Calculations on Zn$_{2}$Au$_{3}$Mn [P4/mmm] with DFT-r2SCAN yield a states at the Fermi level per eV per atom of its element (Mn 3d) of 0.33, a states at the Fermi level per eV per atom of its element (Au 5d) of 0.059 and a states at the Fermi level per eV per atom of its element (Zn 3d) of 0.005.